First-principles data

Formula, Functional, Interface energy [J/m²]
Rh–CdSe(000-1) interface, r2SCAN meta-GGA, 1.08